First-principles data

HSE06-D3//r²SCAN+rVV10 run on 4-hydroxypent-3-en-2-one (acetylacetone enol) adsorbed on the bare Cu2O (111) facet, adsorbed as the whole molecule, 0.81 per square nanometre finished: adsorption energy (negative if bound) = -1.57 eV
RPBE-D3//r²SCAN+rVV10 run on atomic H adsorbed on bare 4H-SiC(11-20), coverage of 0.93 × 10¹⁴ cm⁻² (remark: the same calculation in r2SCAN+rVV10 missed its lab check) finished: adsorption energy (negative if bound) = -3.10 eV, adsorption energy (against half a free H2 molecule) = -0.81 eV
optB88-vdW//rev-vdW-DF2 run on BHBr2 on Mo(110) (remark: the same calculation in rev-vdW-DF2 missed its lab check; some starts fell apart, so it may be short-lived) finished: adsorption energy (negative if bound) = -2.69 eV, formation energy (against HBr(g), BH3(g) and H2(g)) = -4.25 eV
optB88-vdW//rev-vdW-DF2 run on Al(EtCp)(CH3)2 adsorbed on Al-terminated RuAl(100) (remark: the same calculation in rev-vdW-DF2 missed its lab check) finished: adsorption energy (negative if bound) = -1.83 eV, formation energy (against Al(s), CH4(g) and H2(g)) = 6.16 eV
r²SCAN+rVV10 run on benzotriazole adsorbed on TiN(111), with a full layer of O in the places of the next N, and H on one O in three, coverage 1.08 per nm², intact (remark: not checked against measurements; an idealized termination) finished: adsorption energy (negative if bound) = -1.04 eV
RPBE//rev-vdW-DF2 run on CH3CH2OH on Ir(111) (remark: the same calculation in rev-vdW-DF2 missed its lab check) finished: adsorption energy (negative if bound) = 0.04 eV, formation energy (against CH4(g), H2O(g) and H2(g)) = 1.97 eV
r²SCAN+rVV10 run on OH adsorbed on bare MgO(100), coverage 0.71 per nm², intact (remark: not checked against measurements) finished: adsorption energy (negative if bound) = -1.17 eV
r²SCAN+rVV10 run on BuPO3H2 adsorbed on W(110), with half a layer of O in threefold hollows (2×1), adsorbed as the whole molecule, 0.59 per square nanometre (remark: not checked against measurements) finished: adsorption energy (negative if bound) = -2.21 eV
ωB97M-V//r²SCAN+rVV10 run on atomic H adsorbed on bare hexagonal La2O3(0001), coverage of 0.83 × 10¹⁴ cm⁻² (remark: not checked against measurements) finished: adsorption energy (negative if bound) = -0.53 eV, adsorption energy (against half a free H2 molecule) = 1.82 eV
rev-vdW-DF2//r²SCAN+rVV10 run on SiH2Cl2 adsorbed on a free monolayer of h-BN, coverage 0.74 per nm², intact (remark: not checked against measurements) finished: adsorption energy (negative if bound) = -0.30 eV
r²SCAN+rVV10//rev-vdW-DF2 run on SiCl3I(ads) on hex. MoSi2(10-11) (Si-term.) (remark: the same calculation in rev-vdW-DF2 missed its lab check) finished: adsorption energy (negative if bound) = -0.55 eV, formation energy (against HCl(g), SiH4(g), HI(g) and H2(g)) = -3.69 eV
RPA+rSE@PBEsol//r²SCAN+rVV10 run on SiMe3(NMe2) adsorbed on bare β-Si3N4(0001), adsorbed as the whole molecule, 0.67 per square nanometre (remark: not checked against measurements; the surface is metastable, as it has a lower form; at best metastable, as a reacted form is lower in r2SCAN+rVV10) finished: adsorption energy (negative if bound) = -2.42 eV
ωB97M-V//r²SCAN+rVV10 run on atomic N adsorbed on a free monolayer of MoS2, with one top S in 16 missing, coverage of 0.72 × 10¹⁴ cm⁻² (remark: not checked against measurements) finished: adsorption energy (negative if bound) = -5.77 eV, adsorption energy (against half a free N2 molecule) = -0.76 eV
optB88-vdW//rev-vdW-DF2 run on Al/Ni-terminated NiAl(110) with adsorbed HCl (remark: the same calculation in rev-vdW-DF2 missed its lab check) finished: adsorption energy (negative if bound) = -0.27 eV
RPBE-D3//r²SCAN+rVV10 run on SiMe3(NHSiMe3) adsorbed on Si(100)-(2×1), with one H on each dimer atom, adsorbed as the whole molecule, 0.85 per square nanometre (remark: not checked against measurements) finished: adsorption energy (negative if bound) = -0.49 eV
RPA@PBEsol//r²SCAN+rVV10 run on nitrogen adatom on a clean platinum (111) surface, coverage of 0.94 × 10¹⁴ cm⁻² finished: adsorption energy (negative if bound) = -4.24 eV
RPBE//rev-vdW-DF2 run on Ni/Si-terminated NiSi(111) with adsorbed SiI3CH2CHCH2 (remark: the same calculation in rev-vdW-DF2 missed its lab check) finished: adsorption energy (negative if bound) = -0.43 eV, formation energy (against CH4(g), SiH4(g), HI(g) and H2(g)) = 1.06 eV
rev-vdW-DF2//r²SCAN+rVV10 run on SiMe3(NMe2) adsorbed on amorphous SiO2 with 4.1 OH per nm², adsorbed as the whole molecule, 0.69 per square nanometre (remark: the same calculation in r2SCAN+rVV10 missed its lab check; one small patch, and a learned potential made the glass; the surface is metastable, as it has a lower form) finished: adsorption energy (negative if bound) = -1.07 eV
RPBE//rev-vdW-DF2 run on Al/Rh-terminated RhAl(110) with adsorbed HI (remark: the same calculation in rev-vdW-DF2 missed its lab check; some starts fell apart, so it may be short-lived) finished: adsorption energy (negative if bound) = -0.14 eV
rev-vdW-DF2//r²SCAN+rVV10 run on Cl/GaAs(110) (atomic adsorption, surface precovered with one OH per top Ga and one H per top As), coverage of 0.74 × 10¹⁴ cm⁻² (remark: not checked against measurements; a bond of the surface opens) finished: adsorption energy (negative if bound) = -2.56 eV, adsorption energy (against half a free Cl2 molecule) = -1.14 eV
r²SCAN+rVV10 run on dicobalt hexacarbonyl tert-butylacetylene adsorbed on fluorinated monoclinic HfO2(-111), with 18.3 F per nm², adsorbed as the whole molecule, 0.76 per square nanometre (remark: not checked against measurements; the surface is metastable, as it has a lower form; a bond of the surface opens) finished: adsorption energy (negative if bound) = -0.98 eV
r²SCAN+rVV10 run on atomic S adsorbed on bare anatase TiO2(101), coverage of 0.86 × 10¹⁴ cm⁻² (remark: not checked against measurements) finished: adsorption energy (negative if bound) = -1.88 eV
r²SCAN+rVV10//rev-vdW-DF2 run on Ru(EtCp)(dmpd) adsorbed on Ru(0001) precovered with 1.3 (EtCp) per nm², 1.59 nm² cell, dmpd: 2,4-dimethylpentadienyl (remark: the same calculation in rev-vdW-DF2 missed its lab check on clean surfaces) finished: adsorption energy (negative if bound) = -1.52 eV, change in adsorption energy from the clean surface (positive if weaker) = 0.42 eV
RPBE-D3//r²SCAN+rVV10 run on MoOCl4 on amorphous Si2N2O with 1.7 NH2/nm², 3.4 OH/nm² and 3.4 NH/nm², adsorbed as the whole molecule, 0.85 per square nanometre (remark: not checked against measurements; the gap nearly closes, so it's sensitive to the cell and method; one small patch, and a learned potential made the glass; the surface is metastable, as it has a lower form) finished: adsorption energy (negative if bound) = -0.98 eV
r²SCAN+rVV10 run on SiMe3Cl adsorbed on Ge(100)-(2×1), with one Cl on each dimer atom, adsorbed as the whole molecule, 0.78 per square nanometre (remark: not checked against measurements) finished: adsorption energy (negative if bound) = -0.30 eV
RPBE-D3//r²SCAN+rVV10 run on AlCl3/TiO2-terminated tetragonal SrTiO3(001) (clean), adsorbed as the whole molecule, 0.83 per square nanometre (remark: not checked against measurements; partly dissociated, with a bond stretched by over 18%; the real surface's reconstruction is left out; counts from the monomer, though the vapour can be largely dimers) finished: adsorption energy (negative if bound) = -3.31 eV
optB88-vdW//rev-vdW-DF2 run on CH3Cl adsorbed on Si-terminated Mo5Si3(110) (remark: the same calculation in rev-vdW-DF2 missed its lab check) finished: adsorption energy (negative if bound) = -0.45 eV, formation energy (against CH4(g), HCl(g) and H2(g)) = 0.37 eV
vdW-DF2 run on chlorine adatom on a clean rhodium (111) surface, coverage of 1.01 × 10¹⁴ cm⁻² (remark: the same calculation in r2SCAN+rVV10 missed its lab check) finished: adsorption energy (negative if bound) = -3.02 eV, adsorption energy (against half a free Cl2 molecule) = -1.88 eV
r²SCAN+rVV10 run on Hf(OtBu)4 adsorbed on hydroxylated monoclinic ZrO2(-111), with 4.5 bridging OH per nm², coverage 0.56 per nm², intact (remark: not checked against measurements; a bond of the surface opens) finished: adsorption energy (negative if bound) = -2.84 eV
RPBE-D3//r²SCAN+rVV10 run on ZnEt2 adsorbed on hydroxylated wurtzite ZnO(10-10), with 3.0 terminal OH, 3.0 bridging OH and 3.0 H2O per nm², adsorbed as the whole molecule, 0.75 per square nanometre (remark: not checked against measurements) finished: adsorption energy (negative if bound) = -0.77 eV
rev-vdW-DF2//r²SCAN+rVV10 run on ClF3 adsorbed on bare α-Al2O3(0001), coverage 0.73 per nm², intact (remark: not checked against measurements; at best metastable, as a reacted form is lower in r2SCAN+rVV10) finished: adsorption energy (negative if bound) = -1.08 eV
r²SCAN+rVV10//rev-vdW-DF2 run on Al(CH3CH(CH2)CH3)2(CH3) adsorbed on Al-terminated γ-TiAl(110) (remark: the same calculation in rev-vdW-DF2 missed its lab check; the slab's lower magnetic state isn't used) finished: adsorption energy (negative if bound) = -1.39 eV, formation energy (against Al(s), CH4(g) and H2(g)) = 5.20 eV